Relaxed structures from a DFT study of an O vacancy near the interface of amorphous Al2O3 on monolayer MoS2

They can include metastable forms and reference structures, such as a clean host or a free molecule. Learned potentials proposed many of the starting structures, and made any amorphous part.

A periodic cell (Al60H8Mo16O93S32, charge +2), relaxed in r2SCAN+rVV10:
209
Lattice="12.6898 0 0 0 10.9897 0 0 0 19.6064" pbc="T T T"
S 0.512 7.084 1.535
S 3.692 7.071 1.544
S 0.481 1.595 1.644
S 3.683 1.59 1.562
S 6.854 1.589 1.561
S 10.023 1.586 1.568
S 2.087 4.331 1.585
S 5.265 4.328 1.56
S 8.438 4.332 1.556
S 11.62 4.334 1.552
S 6.853 7.079 1.559
S 10.015 7.09 1.55
S 2.107 9.827 1.566
S 5.276 9.83 1.551
S 8.438 9.832 1.558
S 11.58 9.831 1.575
Mo 2.104 0.674 3.125
Mo 5.268 0.671 3.116
Mo 8.434 0.67 3.12
Mo 11.594 0.662 3.143
Mo 3.682 3.418 3.127
Mo 6.853 3.419 3.121
Mo 10.029 3.429 3.115
Mo 2.099 6.175 3.105
Mo 5.267 6.158 3.115
Mo 8.441 6.163 3.111
Mo 11.614 6.176 3.094
Mo 0.494 8.907 3.102
Mo 3.698 8.897 3.104
Mo 6.859 8.915 3.114
Mo 10.015 8.915 3.125
Mo 0.504 3.441 3.152
S 2.094 9.799 4.631
S 0.506 1.589 4.695
S 3.687 1.582 4.675
S 6.849 1.587 4.681
S 10.016 1.599 4.676
S 5.268 4.331 4.682
S 8.442 4.335 4.678
S 2.102 4.361 4.686
S 11.603 4.375 4.658
S 0.509 7.084 4.662
S 3.685 7.076 4.671
S 6.854 7.08 4.669
S 10.029 7.08 4.664
S 5.269 9.826 4.67
S 8.433 9.83 4.685
S 11.611 9.815 4.685
H 1.982 10.719 6.56
H 8.318 7.062 6.741
H 8.994 2.108 7.08
H 3.185 2.384 7.326
O 2.215 2.682 7.398
O 11.387 3.544 7.355
O 2.255 10.956 7.461
O 11.627 6.631 7.702
O 8.498 6.952 7.688
O 10.513 9.208 7.711
O 4.681 2.104 7.81
O 12.322 0.701 7.851
O 9.404 1.716 7.859
O 0.719 8.952 7.896
O 6.609 4.603 7.966
O 3.811 4.836 8.123
Al 11.98 4.941 8.123
O 1.045 5.386 8.099
Al 1.314 1.358 8.239
Al 11.187 2.057 8.152
O 2.697 7.62 8.233
Al 10.198 7.597 8.182
Al 11.97 9.935 8.23
Al 0.732 7.187 8.293
Al 5.211 3.682 8.408
Al 2.496 9.403 8.417
O 4.53 9.943 8.405
Al 2.162 4.097 8.524
Al 7.095 6.123 8.54
O 5.597 7.199 8.539
Al 5.132 0.651 8.653
Al 3.934 6.484 8.698
O 6.803 1.139 9.11
O 0.544 2.833 9.281
Al 5.536 8.788 9.326
Al 8.525 1.442 9.383
O 2.321 1.077 9.692
O 10.912 1.975 9.936
O 11.549 4.859 9.863
O 10.062 7.242 9.894
O 0.195 7.345 10.018
O 12.054 9.994 10.028
O 9.385 0.105 10.143
O 5.276 3.511 10.222
O 2.652 3.806 10.217
O 6.905 9.42 10.193
O 7.556 6.213 10.255
O 2.237 9.553 10.268
O 4.862 0.588 10.493
O 3.659 6.338 10.471
O 8.006 2.6 10.646
Al 6.191 2.006 10.744
Al 1.659 2.408 10.687
Al 11.845 3.312 10.672
Al 11.463 6.423 10.743
Al 11.273 0.382 10.836
Al 3.145 0.11 10.915
O 4.69 8.69 10.876
Al 0.514 8.877 10.906
Al 8.256 10.149 11.027
Al 3.885 4.67 11.172
Al 8.864 7.161 11.277
O 0.219 1.003 11.466
Al 3.296 7.806 11.493
Al 6.77 5.599 11.692
Al 5.692 9.992 11.722
O 9.114 8.855 11.803
O 0.551 3.301 11.909
O 7.116 0.205 12.003
O 10.587 3.527 12.04
O 2.718 1.722 12.146
Al 8.86 3.156 12.053
O 10.115 6.202 12.114
O 1.645 8.035 12.201
O 5.266 5.02 12.323
O 12.452 5.764 12.261
O 11.918 8.474 12.298
O 3.929 10.437 12.463
O 10.644 10.912 12.503
O 5.762 2.186 12.583
O 7.641 4.311 12.645
O 2.706 4.917 12.607
O 7.64 6.802 12.677
Al 0.854 1.677 12.985
Al 10.437 9.197 12.967
Al 0.973 4.582 13.076
Al 10.904 4.945 13.106
Al 0.255 7.277 13.148
O 8.848 1.852 13.217
Al 4.105 2.048 13.24
O 3.979 7.39 13.204
O 6.279 9.118 13.2
Al 7.168 1.227 13.593
Al 10.374 1.132 13.73
Al 6.011 3.929 13.712
O 1.428 0.13 13.843
Al 3.036 6.106 13.865
Al 3.083 10.64 13.948
Al 8.111 5.712 13.975
O 12.058 1.651 14.128
Al 4.998 8.452 14.145
O 4.316 3.496 14.218
O 1.281 6.16 14.181
O 1.56 3.078 14.272
O 9.571 4.71 14.316
O 12.15 4.409 14.353
O 9.407 8.822 14.432
O 3.903 1.028 14.697
O 6.873 2.657 14.737
O 11.842 7.205 14.718
O 6.55 5.277 14.816
Al 7.544 9.209 14.752
O 6.966 10.971 14.86
O 3.662 9.367 14.981
O 11.726 9.816 15
Al 0.276 0.017 15.159
O 9.83 0.506 15.241
Al 2.926 3.792 15.22
Al 12.578 2.904 15.449
O 6.095 8.226 15.492
O 3.26 5.56 15.557
O 8.531 6.626 15.585
Al 12.663 5.701 15.698
Al 10.215 7.155 15.732
Al 10.05 9.842 16.038
Al 9.811 4.368 16.066
Al 12.515 8.447 16.067
O 1.193 9.641 16.17
O 0.518 1.351 16.319
O 10.77 2.89 16.312
Al 4.129 1.416 16.44
Al 7.177 5.774 16.417
Al 7.155 2.658 16.453
O 0.766 4.182 16.5
O 10.934 5.654 16.461
O 8.264 9.652 16.472
O 0.9 7.03 16.631
Al 2.895 9.476 16.571
Al 7.107 0.014 16.7
Al 9.947 1.396 16.745
O 3.184 2.905 16.721
O 8.091 4.197 16.769
O 10.854 8.381 16.809
O 5.802 1.505 16.933
Al 2.59 6.499 17.033
O 8.235 1.442 17.137
O 3.072 0.165 17.238
O 3.646 7.996 17.231
Al 5.529 8.043 17.162
O 10.619 10.985 17.527
O 6.239 6.557 17.607
O 5.863 9.8 17.634
Al 1.423 0.81 17.722
Al 1.993 3.833 17.774
H 11.394 10.809 18.099
O 2.6 5.328 18.273
H 5.527 10.131 18.48
O 0.396 10.752 18.614
O 1.572 2.352 18.653
H 0.661 10.184 19.341
H 1.092 2.302 19.51

A periodic cell (Al60H8Mo16O93S32, charge +1, net moment 1 μB), relaxed in r2SCAN+rVV10:
209
Lattice="12.6898 0 0 0 10.9897 0 0 0 19.6064" pbc="T T T"
S 3.703 1.714 1.498
S 6.874 1.716 1.499
S 10.04 1.717 1.509
S 2.103 4.466 1.509
S 5.286 4.456 1.496
S 8.46 4.461 1.498
S 11.632 4.467 1.498
S 0.524 7.215 1.487
S 3.709 7.201 1.49
S 6.872 7.207 1.498
S 10.036 7.219 1.501
S 2.126 9.951 1.523
S 5.296 9.957 1.492
S 8.458 9.958 1.503
S 11.592 9.953 1.529
S 0.501 1.727 1.575
Mo 5.285 0.799 3.05
Mo 2.112 6.302 3.046
Mo 8.459 6.288 3.05
Mo 11.629 6.302 3.043
Mo 3.722 9.024 3.048
Mo 2.124 0.808 3.063
Mo 8.451 0.799 3.057
Mo 11.606 0.789 3.079
Mo 3.697 3.544 3.052
Mo 6.872 3.547 3.054
Mo 0.519 3.573 3.082
Mo 10.045 3.557 3.056
Mo 5.285 6.282 3.052
Mo 0.505 9.033 3.054
Mo 6.876 9.043 3.053
Mo 10.029 9.04 3.074
S 0.522 1.718 4.623
S 3.707 1.715 4.605
S 6.867 1.717 4.612
S 10.032 1.728 4.612
S 2.122 4.481 4.614
S 5.283 4.455 4.609
S 8.457 4.462 4.613
S 11.623 4.496 4.603
S 0.527 7.207 4.606
S 3.704 7.201 4.607
S 6.872 7.206 4.604
S 10.041 7.204 4.611
S 2.115 9.936 4.572
S 11.624 9.947 4.628
S 5.291 9.958 4.606
S 8.447 9.961 4.623
H 1.997 10.691 6.578
H 8.299 7.029 6.733
H 8.919 1.824 6.991
H 3.138 2.312 7.308
O 11.35 3.485 7.338
O 2.175 2.622 7.39
O 2.222 10.913 7.498
O 11.612 6.564 7.704
O 8.478 6.903 7.679
O 10.491 9.142 7.693
O 12.285 0.637 7.847
O 9.351 1.599 7.822
O 4.656 2.043 7.804
O 0.701 8.888 7.894
O 6.603 4.549 7.969
Al 11.123 1.984 8.1
O 3.815 4.789 8.099
Al 11.959 4.869 8.117
O 1.027 5.328 8.081
Al 10.187 7.533 8.172
Al 11.947 9.868 8.22
Al 1.268 1.311 8.266
Al 0.714 7.128 8.295
O 2.68 7.569 8.313
Al 5.21 3.613 8.376
O 4.498 9.896 8.432
Al 2.168 4.058 8.469
Al 7.08 6.074 8.533
Al 2.462 9.367 8.461
O 5.577 7.142 8.562
Al 5.103 0.607 8.683
Al 3.92 6.42 8.733
O 6.772 1.071 9.133
O 0.476 2.756 9.285
Al 5.487 8.733 9.347
Al 8.494 1.387 9.379
O 2.292 1.077 9.72
O 10.801 1.911 9.882
O 11.527 4.791 9.864
O 10.063 7.174 9.889
O 0.185 7.282 10.018
O 11.979 9.901 10.022
O 9.316 0.03 10.162
O 5.253 3.443 10.197
O 2.621 3.77 10.162
O 7.551 6.163 10.248
O 6.84 9.36 10.241
O 2.147 9.601 10.268
O 4.82 0.561 10.515
O 3.671 6.19 10.51
O 7.979 2.535 10.649
Al 11.791 3.207 10.633
Al 1.631 2.409 10.685
Al 11.475 6.357 10.74
Al 11.157 0.289 10.803
Al 6.148 1.944 10.837
O 4.623 8.6 10.882
Al 0.514 8.829 10.899
Al 3.104 0.119 10.967
Al 3.96 4.484 11.096
Al 8.187 10.097 11.07
Al 8.868 7.102 11.256
O 0.048 0.936 11.45
Al 3.333 7.628 11.565
Al 6.77 5.563 11.693
Al 5.611 9.94 11.741
O 9.093 8.792 11.793
O 0.483 3.248 11.87
O 7.033 0.16 12.033
O 10.551 3.447 12.037
Al 8.825 3.071 12.056
O 10.128 6.156 12.123
O 2.594 1.698 12.202
O 1.674 7.926 12.151
O 5.27 4.957 12.31
O 12.482 5.685 12.277
O 11.965 8.397 12.324
O 3.909 10.36 12.459
O 10.553 10.823 12.507
O 5.823 2.286 12.64
O 7.689 4.301 12.624
O 2.835 4.42 12.655
O 7.642 6.779 12.663
Al 0.731 1.556 12.936
Al 10.447 9.094 12.935
Al 0.959 4.448 13.111
Al 10.915 4.867 13.081
Al 0.37 7.17 13.142
O 3.973 7.206 13.217
O 6.213 9.037 13.223
O 8.771 1.809 13.276
Al 7.031 1.217 13.613
Al 10.301 1.044 13.734
Al 3.179 2.821 13.685
Al 5.99 3.83 13.68
O 1.45 0.09 13.853
Al 8.146 5.654 13.908
Al 3.2 10.936 13.905
Al 3.327 5.705 13.952
O 11.986 1.549 14.136
O 1.476 5.912 14.15
Al 4.878 8.402 14.147
O 1.453 2.896 14.192
O 9.593 4.69 14.325
O 12.14 4.334 14.355
O 9.451 8.653 14.422
O 4.261 4.123 14.621
O 3.793 1.427 14.707
O 6.605 5.207 14.731
O 11.973 7.126 14.7
Al 7.477 9.127 14.718
O 6.761 2.617 14.847
O 6.922 10.903 14.873
O 3.76 9.604 14.984
O 11.733 9.766 15.008
Al 0.292 10.953 15.151
O 9.79 0.407 15.251
Al 12.608 2.832 15.415
O 6.032 8.108 15.489
O 3.568 6.324 15.639
O 8.505 6.561 15.64
Al 12.673 5.618 15.691
Al 10.207 7.103 15.669
Al 12.505 8.415 16.041
Al 10.046 9.754 16.017
Al 9.836 4.3 16.063
O 1.213 9.593 16.168
O 0.507 1.314 16.315
O 10.756 2.813 16.314
Al 7.19 5.615 16.318
Al 4.19 1.582 16.449
O 10.936 5.609 16.424
O 8.253 9.53 16.415
Al 7.191 2.518 16.517
O 0.737 4.134 16.515
Al 4.266 4.907 16.485
Al 2.924 9.676 16.532
Al 9.968 1.302 16.748
O 0.809 6.993 16.68
Al 7.1 10.872 16.717
O 8.095 4.103 16.787
O 10.851 8.299 16.774
O 5.841 1.35 16.991
O 3.678 3.212 16.956
Al 2.501 6.826 16.99
Al 5.345 7.899 17.08
O 3.056 0.35 17.183
O 8.265 1.31 17.178
O 5.7 6.033 17.208
O 3.556 8.238 17.38
O 10.639 10.884 17.512
Al 2.087 3.853 17.606
Al 1.401 0.86 17.742
O 5.937 9.543 17.693
O 2.932 5.367 17.842
H 11.404 10.715 18.098
O 1.641 2.438 18.569
H 5.625 9.838 18.567
O 0.433 10.742 18.603
H 0.7 10.278 19.401
H 1.195 2.447 19.452

A periodic cell (Al60H8Mo16O93S32, charge +2), relaxed in r2SCAN+rVV10:
209
Lattice="12.6898 0 0 0 10.9897 0 0 0 19.6064" pbc="T T T"
S 3.713 1.68 1.52
S 6.882 1.68 1.527
S 10.047 1.679 1.531
S 2.116 4.432 1.531
S 5.299 4.427 1.525
S 8.464 4.43 1.526
S 11.64 4.432 1.515
S 0.535 7.18 1.508
S 3.722 7.167 1.517
S 6.882 7.174 1.54
S 10.036 7.183 1.526
S 2.133 9.917 1.534
S 5.304 9.919 1.525
S 8.461 9.919 1.533
S 11.601 9.917 1.548
S 0.506 1.688 1.59
Mo 2.128 0.77 3.081
Mo 5.294 0.763 3.082
Mo 8.461 0.761 3.086
Mo 11.623 0.755 3.102
Mo 0.529 3.533 3.102
Mo 3.711 3.511 3.08
Mo 6.882 3.511 3.088
Mo 10.056 3.522 3.081
Mo 2.125 6.268 3.073
Mo 5.296 6.252 3.09
Mo 8.466 6.255 3.089
Mo 11.637 6.269 3.064
Mo 0.519 9.002 3.075
Mo 3.723 8.993 3.076
Mo 6.883 9.006 3.094
Mo 10.039 9.005 3.102
S 0.532 1.685 4.649
S 3.71 1.677 4.631
S 6.876 1.679 4.647
S 10.049 1.692 4.635
S 2.129 4.446 4.639
S 5.293 4.419 4.646
S 8.47 4.423 4.649
S 11.634 4.464 4.622
S 0.534 7.175 4.632
S 3.709 7.17 4.642
S 10.054 7.169 4.645
S 2.118 9.903 4.598
S 5.292 9.923 4.644
S 6.881 7.171 4.653
S 8.459 9.926 4.66
S 11.635 9.912 4.656
H 2 10.704 6.575
H 8.81 1.544 6.931
H 8.455 7.011 6.911
O 11.388 3.46 7.244
H 3.185 2.273 7.3
O 2.229 2.615 7.351
O 2.237 10.932 7.488
O 9.322 1.528 7.743
O 12.269 0.618 7.8
O 4.734 2.057 7.769
O 11.661 6.51 7.815
O 0.738 8.883 7.85
O 8.592 6.866 7.86
O 10.526 9.067 7.878
Al 11.079 1.964 7.998
O 3.945 4.833 8.011
O 1.108 5.322 7.957
O 6.72 4.553 8.059
Al 12.059 4.774 8.1
Al 1.246 1.333 8.24
Al 0.799 7.121 8.226
Al 2.319 4.116 8.312
O 2.755 7.58 8.253
Al 11.994 9.861 8.252
Al 5.306 3.615 8.372
Al 10.27 7.462 8.385
Al 2.504 9.378 8.427
O 4.589 9.911 8.368
Al 5.209 0.615 8.638
O 5.676 7.148 8.581
Al 7.162 6.069 8.668
Al 4.015 6.453 8.703
O 6.862 1.125 9.137
O 0.429 2.71 9.23
Al 5.556 8.76 9.325
Al 8.629 1.471 9.421
O 2.257 1.12 9.697
O 10.614 1.959 9.748
O 11.657 4.693 9.839
O 2.645 3.852 10.026
O 0.356 7.293 9.972
O 10.21 7.025 10.144
O 12.07 9.96 10.058
O 9.323 0.005 10.187
O 5.252 3.434 10.186
O 6.899 9.354 10.232
O 2.18 9.637 10.212
O 4.85 0.566 10.449
O 7.617 6.206 10.398
O 3.748 6.204 10.475
Al 1.663 2.534 10.593
Al 11.781 3.044 10.642
Al 11.767 6.256 10.613
O 7.992 2.614 10.677
Al 11.049 0.25 10.8
Al 6.21 1.929 10.776
O 4.657 8.619 10.837
Al 3.121 0.169 10.897
Al 0.586 8.846 10.903
Al 3.973 4.488 11.041
Al 8.209 10.076 11.116
O 12.401 1.254 11.405
Al 8.923 7.119 11.445
Al 3.396 7.636 11.546
Al 5.602 9.987 11.719
O 0.538 3.361 11.803
Al 6.725 5.699 11.819
O 9.139 8.804 11.894
O 7.057 0.173 11.996
O 10.527 3.559 11.972
O 2.533 1.716 12.1
Al 8.813 3.161 12.1
O 1.738 7.946 12.119
O 5.261 4.949 12.318
O 12.382 5.764 12.262
O 12.039 8.452 12.329
O 3.87 10.385 12.372
O 10.557 10.806 12.541
O 5.823 2.21 12.557
O 2.863 4.391 12.575
O 9.863 6.219 12.716
O 7.63 4.385 12.755
Al 0.662 1.644 12.864
O 7.484 6.854 12.859
Al 0.992 4.476 13.098
Al 0.428 7.214 13.139
Al 10.547 9.11 13.082
O 8.798 1.811 13.197
Al 10.928 4.84 13.157
O 4.037 7.186 13.188
O 6.161 9.117 13.209
Al 5.949 3.68 13.509
Al 7.088 1.248 13.571
Al 3.154 2.75 13.597
O 1.334 0.084 13.685
Al 10.296 1.066 13.725
Al 8.486 5.73 13.825
Al 3.084 10.853 13.811
Al 3.403 5.659 13.879
O 1.569 5.934 14.04
O 11.961 1.615 14.109
O 1.451 2.911 14.139
Al 4.871 8.416 14.146
O 12.204 4.393 14.341
O 9.61 4.413 14.371
O 4.347 3.967 14.464
O 9.434 8.61 14.516
O 3.721 1.322 14.585
O 6.873 2.773 14.74
O 12.125 7.195 14.693
Al 7.407 9.201 14.734
O 6.908 10.987 14.812
O 3.632 9.533 14.88
O 11.668 9.786 14.932
Al 0.25 10.972 15.068
O 9.765 0.471 15.25
Al 12.592 2.852 15.425
O 6.002 8.224 15.487
O 3.727 6.092 15.607
O 8.372 6.398 15.552
Al 0.006 5.686 15.701
Al 10.043 7.186 15.726
Al 12.518 8.414 16.013
Al 9.906 4.298 16.109
O 1.167 9.631 16.106
Al 10.005 9.832 16.058
O 0.54 1.308 16.24
Al 4.099 1.478 16.327
Al 4.272 4.528 16.325
O 10.922 5.718 16.34
O 10.859 2.828 16.362
O 8.197 9.665 16.408
Al 7.017 2.876 16.516
O 0.67 4.173 16.519
Al 2.892 9.583 16.477
Al 7.07 0.127 16.634
Al 9.874 1.412 16.735
O 3.365 3.021 16.721
O 5.968 4.417 16.684
O 0.973 7.002 16.653
O 5.753 1.498 16.837
O 10.848 8.353 16.774
Al 7.287 5.647 16.888
O 8.366 4.192 16.978
Al 2.7 6.715 16.954
O 8.16 1.542 17.084
O 3.045 0.246 17.153
Al 5.613 8.188 17.206
O 3.676 8.209 17.3
O 10.536 10.974 17.526
Al 2.016 3.815 17.569
O 5.906 9.933 17.63
Al 1.4 0.821 17.676
O 3.017 5.224 17.818
O 6.51 6.871 17.81
H 11.315 10.82 18.095
H 5.419 10.347 18.354
O 1.592 2.395 18.552
O 0.382 10.776 18.585
H 0.657 10.211 19.308
H 1.094 2.394 19.397

A periodic cell (Al60H8Mo16O93S32, charge +2), relaxed in r2SCAN+rVV10:
209
Lattice="12.6898 0 0 0 10.9897 0 0 0 19.6064" pbc="T T T"
S 3.705 1.698 1.528
S 6.875 1.698 1.531
S 10.042 1.696 1.536
S 2.108 4.448 1.541
S 5.288 4.438 1.529
S 8.46 4.441 1.529
S 11.635 4.446 1.525
S 0.527 7.194 1.512
S 3.711 7.184 1.52
S 6.873 7.189 1.531
S 10.037 7.199 1.527
S 2.129 9.933 1.544
S 5.296 9.94 1.525
S 8.459 9.94 1.532
S 11.596 9.935 1.549
S 0.504 1.71 1.593
Mo 2.121 0.788 3.089
Mo 5.287 0.783 3.085
Mo 8.455 0.779 3.091
Mo 11.617 0.773 3.105
Mo 0.523 3.549 3.113
Mo 3.702 3.527 3.088
Mo 6.874 3.528 3.091
Mo 10.049 3.536 3.088
Mo 2.117 6.285 3.079
Mo 5.285 6.266 3.087
Mo 8.462 6.271 3.084
Mo 11.632 6.282 3.072
Mo 0.512 9.017 3.077
Mo 3.719 9.008 3.08
Mo 6.878 9.027 3.087
Mo 10.034 9.023 3.102
S 3.703 1.694 4.641
S 10.04 1.705 4.645
S 5.285 4.437 4.649
S 11.626 4.476 4.637
S 0.527 7.192 4.638
S 3.704 7.186 4.645
S 6.873 7.189 4.64
S 10.047 7.187 4.643
S 2.112 9.917 4.602
S 5.289 9.939 4.644
S 0.524 1.699 4.658
S 6.869 1.697 4.652
S 8.462 4.443 4.651
S 2.122 4.463 4.651
S 8.452 9.941 4.66
S 11.629 9.929 4.658
H 1.916 10.678 6.602
H 8.274 7.067 6.751
H 8.919 2.021 7.06
H 3.138 2.321 7.326
O 11.339 3.498 7.333
O 2.169 2.631 7.383
O 2.207 10.922 7.494
O 11.6 6.574 7.692
O 8.468 6.915 7.688
O 10.488 9.147 7.667
O 12.276 0.648 7.84
O 9.347 1.647 7.838
O 4.643 2.052 7.79
O 0.693 8.899 7.877
O 6.591 4.558 7.953
Al 11.132 2.005 8.13
O 3.802 4.796 8.094
Al 11.949 4.883 8.121
O 1.017 5.338 8.07
Al 10.18 7.545 8.178
Al 11.937 9.877 8.219
Al 1.261 1.323 8.27
Al 0.71 7.139 8.294
O 2.671 7.578 8.303
Al 5.199 3.621 8.378
O 4.484 9.906 8.421
Al 2.153 4.065 8.473
Al 7.067 6.079 8.54
Al 2.459 9.377 8.464
O 5.566 7.149 8.553
Al 5.088 0.619 8.685
Al 3.908 6.427 8.735
O 6.755 1.09 9.123
O 0.463 2.768 9.275
Al 5.478 8.743 9.339
Al 8.474 1.399 9.382
O 2.292 1.09 9.713
O 10.815 1.919 9.906
O 11.517 4.81 9.864
O 10.055 7.19 9.891
O 0.178 7.296 10.011
O 11.967 9.907 10.015
O 9.31 0.043 10.148
O 5.24 3.449 10.193
O 2.604 3.776 10.163
O 6.83 9.374 10.227
O 7.54 6.169 10.251
O 2.137 9.612 10.262
O 4.809 0.566 10.512
O 3.658 6.197 10.507
O 7.967 2.548 10.649
Al 11.777 3.236 10.647
Al 1.615 2.41 10.687
Al 11.467 6.378 10.748
Al 11.163 0.298 10.808
Al 6.138 1.952 10.841
O 4.613 8.609 10.871
Al 0.507 8.841 10.899
Al 3.091 0.129 10.97
Al 3.946 4.491 11.096
Al 8.178 10.11 11.058
Al 8.856 7.114 11.258
O 0.074 0.917 11.45
Al 3.323 7.639 11.561
Al 6.758 5.576 11.698
Al 5.601 9.954 11.729
O 9.079 8.807 11.789
O 0.468 3.247 11.871
O 7.022 0.179 12.017
O 10.538 3.467 12.039
Al 8.814 3.083 12.057
O 10.121 6.174 12.126
O 1.664 7.939 12.148
O 2.588 1.703 12.202
O 5.258 4.965 12.309
O 12.476 5.693 12.274
O 11.953 8.399 12.314
O 3.899 10.362 12.456
O 10.551 10.832 12.501
O 5.81 2.296 12.64
O 7.677 4.312 12.627
O 2.824 4.425 12.653
O 7.631 6.791 12.666
Al 0.731 1.554 12.941
Al 10.437 9.101 12.927
Al 0.951 4.454 13.109
Al 10.905 4.884 13.084
Al 0.364 7.178 13.14
O 3.966 7.216 13.209
O 6.207 9.053 13.209
O 8.764 1.818 13.273
Al 7.023 1.226 13.606
Al 10.293 1.051 13.729
Al 3.173 2.828 13.682
Al 5.983 3.839 13.678
O 1.447 0.095 13.868
Al 3.321 5.714 13.944
Al 8.136 5.665 13.911
Al 3.195 10.943 13.903
O 11.981 1.552 14.136
O 1.47 5.92 14.149
Al 4.873 8.414 14.13
O 1.446 2.902 14.191
O 9.584 4.703 14.326
O 12.132 4.344 14.352
O 9.447 8.661 14.417
O 4.252 4.133 14.618
O 3.791 1.433 14.704
O 6.595 5.214 14.735
O 11.968 7.135 14.698
Al 7.473 9.133 14.705
O 6.752 2.624 14.845
O 6.919 10.911 14.863
O 3.751 9.607 14.981
O 11.731 9.772 15.008
O 9.786 0.412 15.247
Al 0.28 10.968 15.157
Al 12.598 2.843 15.41
O 6.028 8.112 15.469
O 3.57 6.336 15.633
O 8.5 6.571 15.642
Al 12.668 5.629 15.685
Al 10.202 7.11 15.667
Al 12.498 8.425 16.04
Al 10.039 9.759 16.01
Al 9.831 4.31 16.061
O 1.197 9.618 16.207
O 0.495 1.329 16.321
O 10.751 2.822 16.311
Al 7.187 5.623 16.319
Al 4.193 1.588 16.44
O 10.932 5.618 16.425
O 8.247 9.536 16.41
Al 7.189 2.526 16.512
O 0.73 4.143 16.51
Al 4.272 4.914 16.466
Al 2.918 9.684 16.527
Al 9.964 1.31 16.739
O 0.806 7.005 16.677
Al 7.099 10.88 16.702
O 8.09 4.111 16.791
O 10.844 8.308 16.775
O 3.684 3.219 16.95
O 5.84 1.354 16.992
Al 2.499 6.831 16.979
Al 5.335 7.902 17.054
O 3.058 0.357 17.188
O 8.263 1.318 17.176
O 5.697 6.044 17.209
O 3.549 8.245 17.381
O 10.633 10.895 17.515
Al 2.091 3.859 17.577
Al 1.403 0.868 17.733
O 5.927 9.548 17.673
O 2.928 5.373 17.837
H 11.4 10.731 18.096
H 5.571 9.865 18.517
O 1.658 2.451 18.566
O 0.425 10.811 18.662
H 1.177 2.482 19.421
H 0.741 10.223 19.352
